Calculated properties

Within r2SCAN, the Ru_Zr defect (8-fold site) in Mn5Si3-type Zr5Si3 (dopant: Ru, 10%) is found to have an average DOS within approximately ±0.4 eV of the Fermi level of 0.529 states/eV per atom.
Within r2SCAN, the neutral V_Cs defect in tetragonal Bi2 Cs2 Lu2 S1 [I4/mmm] (35-site supercell) is found to have an average DOS within approximately ±0.4 eV of the Fermi level of 0.292 states/eV per atom.